Simulation summary

Crystal  Space group  System  Functional  Result
Pt₃Rh₃Al₂  #47  -  DFT (PBEsol)  min. optical phonon freq. at Γ (imag. as negative) 73.04 cm⁻¹
Ca₅B₃O₉F  #8  +4.5% [100]/[010] shear strain  HSEsol  calculated direct band gap 5.862 eV; median of the optical transition energies 12.20 eV